{"formula": "In4Cu4TeSe3S4", "sg": "No. 1", "xc": "HSE06", "formation enthalpy [eV/atom]": -0.54}
{"formula": "Bi6Y5La", "sg": "No. 12", "xc": "r2SCAN", "formation enthalpy [eV/atom]": -1.17}